DFT results

We ran r2SCAN+SOC + Boltzmann transport with a constant relaxation time on YGaI [P-3m1] (r2SCAN structure) (remark: the same calculation in r2SCAN missed its lab check on Hall coefficients for a constant mean free path; without dispersion, so weakly bound layers or chains may lie too far apart; so anisotropic that a polycrystal's value can lie far from the mean) and found that its ordinary low-field Hall coefficient R<sub>H</sub> for B ∥ a at 295 K (negative for electrons) is 46.6 ×10⁻¹⁰ m³/C, its low-field ordinary Hall coefficient R<sub>H</sub> at 295 K for B ∥ c is -53.4 ×10⁻¹⁰ m³/C and its directionally averaged low-field Hall coefficient R<sub>0</sub> at T = 295 K is 13.3 ×10⁻¹⁰ m³/C.
We ran r2SCAN+SOC + Boltzmann transport with a constant relaxation time on Ti<sub>2</sub>Cd [I4/mmm] (r2SCAN structure) (remark: the same calculation in r2SCAN missed its lab check on Hall coefficients for a constant mean free path; a component's sign depends on the scattering that is assumed) and found that its ordinary low-field Hall coefficient R<sub>H</sub> for B ∥ a at 295 K (negative for electrons) is 8.76 ×10⁻¹⁰ m³/C, its low-field ordinary Hall coefficient R<sub>H</sub> at 295 K for B ∥ c is 1.79 ×10⁻¹⁰ m³/C and its directionally averaged low-field Hall coefficient R<sub>0</sub> at T = 295 K is 6.44 ×10⁻¹⁰ m³/C.
We ran HSE06 + Boltzmann transport with a constant mean free path on CaPt<sub>2</sub>Ge<sub>2</sub> [P4/nmm] (r2SCAN structure) (remark: the same calculation in r2SCAN missed its lab check; the mean Hall coefficient's sign depends on the scattering that is assumed; so anisotropic that a polycrystal's value can lie far from the mean) and found that its ordinary low-field Hall coefficient R<sub>H</sub> for B ∥ a at 295 K (negative for electrons) is 1.39 ×10⁻¹⁰ m³/C, its low-field ordinary Hall coefficient R<sub>H</sub> at 295 K for B ∥ c is 0.308 ×10⁻¹⁰ m³/C and its directionally averaged low-field Hall coefficient R<sub>0</sub> at T = 295 K is 1.03 ×10⁻¹⁰ m³/C.
We ran LAK + Boltzmann transport with a constant mean free path on alpha-LuAlB<sub>4</sub> (r2SCAN structure, axes c < a < b) (remark: the same calculation in r2SCAN missed its lab check; the mean Hall coefficient's sign depends on the scattering that is assumed; so anisotropic that a polycrystal's value can lie far from the mean) and found that its ordinary low-field Hall coefficient R<sub>H</sub> for B ∥ a at 295 K (negative for electrons) is 5.45 ×10⁻¹⁰ m³/C, its initial slope dρ_H/dB of the ordinary Hall resistivity for B ∥ b at 295 K (negative if electron-like) is -1.33 ×10⁻¹⁰ m³/C, its low-field ordinary Hall coefficient R<sub>H</sub> at 295 K for B ∥ c is -4.58 ×10⁻¹⁰ m³/C and its directionally averaged low-field Hall coefficient R<sub>0</sub> at T = 295 K is -0.150 ×10⁻¹⁰ m³/C.
When La<sub>3</sub>Pt<sub>4</sub> [R-3] (r2SCAN structure) is calculated with r2SCAN+SOC + Boltzmann transport with a constant mean free path (remark: the same calculation in r2SCAN missed its lab check; the mean Hall coefficient's sign depends on the scattering that is assumed), the ordinary low-field Hall coefficient R<sub>H</sub> for B ∥ a at 295 K (negative for electrons) is -4.99 ×10⁻¹⁰ m³/C, the low-field ordinary Hall coefficient R<sub>H</sub> at 295 K for B ∥ c is 6.30 ×10⁻¹⁰ m³/C and the directionally averaged low-field Hall coefficient R<sub>0</sub> at T = 295 K is -1.23 ×10⁻¹⁰ m³/C.
We ran HSE06 + Boltzmann transport with a constant relaxation time on La<sub>3</sub>Ir<sub>2</sub> [R-3] (r2SCAN structure) (remark: the same calculation in r2SCAN missed its lab check on Hall coefficients for a constant mean free path; the structure isn't fully relaxed) and found that its ordinary low-field Hall coefficient R<sub>H</sub> for B ∥ a at 295 K (negative for electrons) is -0.515 ×10⁻¹⁰ m³/C, its low-field ordinary Hall coefficient R<sub>H</sub> at 295 K for B ∥ c is -12.3 ×10⁻¹⁰ m³/C and its directionally averaged low-field Hall coefficient R<sub>0</sub> at T = 295 K is -4.43 ×10⁻¹⁰ m³/C.
We ran PBEsol + Boltzmann transport with a constant relaxation time on NbNiAs<sub>2</sub> [Pnma] (r2SCAN structure, axes b < a < c) (remark: the same calculation in r2SCAN missed its lab check on Hall coefficients for a constant mean free path) and found that its ordinary low-field Hall coefficient R<sub>H</sub> for B ∥ a at 295 K (negative for electrons) is 8.90 ×10⁻¹⁰ m³/C, its initial slope dρ_H/dB of the ordinary Hall resistivity for B ∥ b at 295 K (negative if electron-like) is 1.98 ×10⁻¹⁰ m³/C, its low-field ordinary Hall coefficient R<sub>H</sub> at 295 K for B ∥ c is 0.248 ×10⁻¹⁰ m³/C and its directionally averaged low-field Hall coefficient R<sub>0</sub> at T = 295 K is 3.71 ×10⁻¹⁰ m³/C.
When Cs<sub>2</sub>AgAuCl<sub>6</sub> [Fm-3m] (r2SCAN structure) is calculated with LAK + Boltzmann transport with a constant relaxation time (remark: the same calculation in r2SCAN missed its lab check on Hall coefficients for a constant mean free path; without dispersion, so weakly bound layers or chains may lie too far apart; the mean Hall coefficient's sign depends on the scattering that is assumed), the low-field Hall coefficient R<sub>0</sub> at T = 295 K is 5.44 ×10⁻¹⁰ m³/C.
We ran r2SCAN+SOC + Boltzmann transport with a constant mean free path on YRu<sub>4</sub>Sn<sub>6</sub> [I-42m] (r2SCAN structure) (remark: the same calculation in r2SCAN missed its lab check) and found that its ordinary low-field Hall coefficient R<sub>H</sub> for B ∥ a at 295 K (negative for electrons) is 4.15 ×10⁻¹⁰ m³/C, its low-field ordinary Hall coefficient R<sub>H</sub> at 295 K for B ∥ c is 10.7 ×10⁻¹⁰ m³/C and its directionally averaged low-field Hall coefficient R<sub>0</sub> at T = 295 K is 6.33 ×10⁻¹⁰ m³/C.
When pyrite-type copper ditelluride (r2SCAN structure) is calculated with LAK + Boltzmann transport with a constant relaxation time (remark: the same calculation in r2SCAN missed its lab check on Hall coefficients for a constant mean free path), the low-field Hall coefficient R<sub>0</sub> at T = 295 K is 1.85 ×10⁻¹⁰ m³/C.
We ran HSE06 + Boltzmann transport with a constant mean free path on Y<sub>5</sub>Ir<sub>3</sub> [P6<sub>3</sub>/mcm] (r2SCAN structure) (remark: the same calculation in r2SCAN missed its lab check; the structure isn't fully relaxed; the mean Hall coefficient's sign depends on the scattering that is assumed) and found that its ordinary low-field Hall coefficient R<sub>H</sub> for B ∥ a at 295 K (negative for electrons) is -5.66 ×10⁻¹⁰ m³/C, its low-field ordinary Hall coefficient R<sub>H</sub> at 295 K for B ∥ c is 1.87 ×10⁻¹⁰ m³/C and its directionally averaged low-field Hall coefficient R<sub>0</sub> at T = 295 K is -3.15 ×10⁻¹⁰ m³/C.
We ran PBEsol + Boltzmann transport with a constant relaxation time on Pt<sub>9</sub>Cu<sub>3</sub>B<sub>5</sub> [P-62m] (r2SCAN structure) (remark: the same calculation in r2SCAN missed its lab check on Hall coefficients for a constant mean free path; the mean Hall coefficient's sign depends on the scattering that is assumed; so anisotropic that a polycrystal's value can lie far from the mean) and found that its ordinary low-field Hall coefficient R<sub>H</sub> for B ∥ a at 295 K (negative for electrons) is -0.621 ×10⁻¹⁰ m³/C, its low-field ordinary Hall coefficient R<sub>H</sub> at 295 K for B ∥ c is 5.97 ×10⁻¹⁰ m³/C and its directionally averaged low-field Hall coefficient R<sub>0</sub> at T = 295 K is 1.58 ×10⁻¹⁰ m³/C.